Computed values

Crystal; Symmetry; Theory; net magnetization [μ_B/atom]
Na2Fe(SO4)F3; P21/m; r²SCAN+U; 0.0